CdHg5S6 (Pm) by DFT (PBE) -> mean S-site bond distance (CN = 4) 2.590 Å
WReMoNbS8 (#25), (010) in-plane biaxial strain of -1% by r2SCAN+D3(BJ) -> volume per atom 17.6 A^3/atom